formula  symmetry  system  method  remark  result
HfN  Fm-3m  free-standing 2.93 nm thick (100) film, 13 atomic layers, 300 K, current along [001]  PBEsol + non-self-consistent spin-orbit coupling on rescaled r2SCAN geometries  not checked against measurements  Sharvin conductance per unit width 35.1 G₀/nm; Sharvin conductance per unit cross section G$_{Sh}$/A 0.932 ×10¹⁵ S/m²; conductance per unit cross section relative to bulk in the ballistic limit 0.889; (σ/τ)/(σ/τ)_bulk at equal constant τ 0.799
HfSi$_2$  Cmcm, No. 63  free-standing (110) nanofilm (thickness 1.89 nm), 32 atomic planes thick, silicon outermost on each side, initially 0.38 Å from the silicon plane beneath, conduction along [1-10] at 300 K  DFT (r2SCAN)  not checked against measurements  width-normalized ballistic conductance at ΔE$_F$ = -0.2 eV 3.82 G₀/nm; width-normalized ballistic conductance at ΔE$_F$ = -0.1 eV 4.17 G₀/nm; width-normalized ballistic conductance at ΔE$_F$ = +0.1 eV 3.71 G₀/nm; width-normalized ballistic conductance at ΔE$_F$ = +0.2 eV 3.83 G₀/nm
TaN  P-6m2, No. 187  free-standing (0001) nanofilm (thickness 1.3 nm), 9 atomic layers, Ta-terminated on both sides, ordered O adlayer of 6.7 atoms/nm² on the top surface, T = 300 K, transport along [1-100]  RPBE on rescaled r2SCAN geometries  not checked against measurements; a slightly lower magnetic state may exist  Sharvin conductance per unit width 7.67 G₀/nm; Sharvin conductance per unit cross section G$_{Sh}$/A 0.453 ×10¹⁵ S/m²; conductance per unit cross section relative to bulk in the ballistic limit 11.0; (σ/τ)/(σ/τ)_bulk at equal constant τ 10.0
Al$_3$Ti  I4/mmm, No. 139  free-standing (112) nanofilm (thickness 0.91 nm), D0₂₂ structure, 4 atomic layers, 300 K, current along [1-10]  DFT (r2SCAN)  not checked against measurements; magnetic here, unlike the bulk, perhaps spuriously; functionals differ widely on its moments  Sharvin conductance per unit width 4.46 G₀/nm; Sharvin conductance per unit cross section G$_{Sh}$/A 0.378 ×10¹⁵ S/m²; conductance per unit cross section relative to bulk in the ballistic limit 0.766; (σ/τ)/(σ/τ)_bulk at equal constant τ 0.456; G↑/(G↑ + G↓) in the ballistic limit (↑ = majority spin) 49 %
Ni  Fm-3m, No. 225  free-standing (100) nanofilm (thickness 1.73 nm), conduction along [001] at 300 K, 10 atomic planes thick  RPBE on rescaled PBEsol geometries  not checked against measurements; a lower magnetic state may have been missed  Sharvin conductance per unit width 34.8 G₀/nm; Sharvin conductance per unit cross section G$_{Sh}$/A 1.52 ×10¹⁵ S/m²; conductance per unit cross section relative to bulk in the ballistic limit 0.860; (σ/τ)/(σ/τ)_bulk at equal constant τ 0.837; G↑/(G↑ + G↓) in the ballistic limit (↑ = majority spin) 31 %
Ru2Al3  I4/mmm  free-standing 1.31 nm thick (110) film, 6 atomic layers, 300 K, current along [1-1-1]  RPBE on rescaled r2SCAN geometries  not checked against measurements  width-normalized ballistic conductance at ΔE$_F$ = -0.2 eV 5.79 G₀/nm; width-normalized ballistic conductance at ΔE$_F$ = -0.1 eV 5.85 G₀/nm; width-normalized ballistic conductance at ΔE$_F$ = +0.1 eV 6.38 G₀/nm; width-normalized ballistic conductance at ΔE$_F$ = +0.2 eV 5.32 G₀/nm
Ni$_2$Al$_3$  P-3m1, No. 164  free-standing (11-20) nanofilm (thickness 0.4 nm), conduction along [0001] at 300 K, 2 atomic planes thick  RPBE on rescaled r2SCAN geometries  not checked against measurements  width-normalized ballistic conductance at ΔE$_F$ = -0.2 eV 5.95 G₀/nm; width-normalized ballistic conductance at ΔE$_F$ = -0.1 eV 6.00 G₀/nm; width-normalized ballistic conductance at ΔE$_F$ = +0.1 eV 4.97 G₀/nm; width-normalized ballistic conductance at ΔE$_F$ = +0.2 eV 4.68 G₀/nm
TiSi2  Cmcm  free-standing 2.93 nm thick (010) film, 21 atomic layers, both faces Si-terminated and cut 1.99 Å above the next Ti layer, 300 K, current along [001]  PBEsol on rescaled r2SCAN geometries  not checked against measurements  width-normalized ballistic conductance at ΔE$_F$ = -0.2 eV 17.1 G₀/nm; width-normalized ballistic conductance at ΔE$_F$ = -0.1 eV 16.7 G₀/nm; width-normalized ballistic conductance at ΔE$_F$ = +0.1 eV 16.0 G₀/nm; width-normalized ballistic conductance at ΔE$_F$ = +0.2 eV 15.8 G₀/nm